DFT results

r2SCAN meta-GGA run on AuPdRhLa2 in P2_1/m finished: density of states at the Fermi level = 0.71 per eV per atom
r2SCAN meta-GGA run on AlMgAgCl6 in P-31c finished: size of the Cl NMR quadrupolar coupling C_Q = 20.3 MHz, highest pure quadrupole resonance frequency of chlorine = 11.4 MHz